- CoNiCu4Al4 in Cm, at 1.5 GPa: vdW-DF3-opt1 calculated band gap 0.00 eV
- MgAg2SnS4 in P-42m: GW (G0W0@r²SCAN) calculated band gap 1.78 eV
- Ga2F3 in C2/m, at p = 8 GPa: HSE06 calculated band gap 2.85 eV
- rhodochrosite (manganese(II) carbonate) in R-3c, +2% strain along the [0001] axis, no transverse cell relaxation: PBEsol calculated band gap 2.20 eV
- Cu2HfTe3 in C2/m: HSE06 calculated band gap 0.69 eV
- Pd3AgSn2Sb6 in R-3: AM05 calculated band gap 0.00 eV
- AuNbN2 in R-3m: PBEsol (remark: doubtful: the gap is so narrow that the bands may be crossed or inverted) calculated band gap 0.02 eV
- CaSrZn2Sn2 in P-3m1, on the lattice of BaSrZn2Sn2: r²SCAN calculated band gap 0.00 eV
- Sc3S in Cmcm, -1.5% [010] uniaxial strain: r²SCAN-L calculated band gap 0.00 eV
- Nb2Cr3Mo in R-3m: HISS calculated band gap 0.00 eV
- C3S8 in P-1, at 1.5 GPa: HSE06+D3(BJ) calculated band gap 1.98 eV
- Co2Pd2SbAs in P4mm: HISS calculated band gap 0.00 eV
- Ni8AuInSn2 in P3m1, at p = 8 GPa: AM05 calculated band gap 0.00 eV
- InSe2 in P1: HSE06 calculated band gap 1.46 eV
- Co2AgNi2Al5 in Amm2: PBEsol calculated band gap 0.00 eV
- Co3PdPtNi3 in Fmmm: MVS calculated band gap 0.00 eV
- LaGa2 in P6/mmm, +2% uniaxial strain along [1-100]: r²SCAN calculated band gap 0.00 eV; vs lab value: unstrained LaGa2 (P6/mmm): band gap = 0 eV (a metal, no gap)
- RbV2S2O in P4/mmm: HSE06 calculated band gap 0.00 eV
- Ti2Se3Te in P-6m2, +2.4% [0001] uniaxial strain: r²SCAN+D3(BJ) calculated band gap 0.00 eV
- tungsten tetraboride in Immm, strained +1.12% in shear between [100] and [010]: PBEsol calculated band gap 0.00 eV
- YAgO2 in R-3m: r²SCAN calculated band gap 2.86 eV
- CaFe2C2 in I4/mmm, at p = 2 GPa: r²SCAN calculated band gap 0.00 eV
- PbZrO3 in P21/m, -2.4% uniaxial strain along [010]: HSE06 calculated band gap 3.75 eV
- carbon oxysulfide in R3m, at p = 0.5 GPa: GW (G0W0@r²SCAN) calculated band gap 8.65 eV
- Si9C7 in P3m1: GFN1-xTB (tight binding) calculated band gap 0.00 eV
- Sr2LuNbO6 in C2/m: PBEsol calculated band gap 3.10 eV
- MgV2O6 in P-31m: GW (G0W0@r²SCAN) calculated band gap 2.78 eV
- Ag3In in I4/mmm, +1.6% strain along the [001] axis, no transverse cell relaxation: r²SCAN calculated band gap 0.00 eV
- Ru5Co3 in Im-3m: HSE06 calculated band gap 0.00 eV
- SnBe3S3Se in Pmm2: mBEEF calculated band gap 0.51 eV
- Hf2ZrSe6 in R-3: HSE06+D3 calculated band gap 1.09 eV
- Sc3Y2Al2N7 in R3m: r²SCANh+SOC calculated band gap 1.11 eV